{"compound": "BSi2P", "space_group": "I-42d", "method": "PBEsol+D3", "volume [Å³/atom]": 15.0}
{"compound": "MgCN2", "space_group": "#166", "system": "(11-20) surface plane, 6.5 Å thick film", "method": "PBEsol", "ionization energy [eV]": 5.60}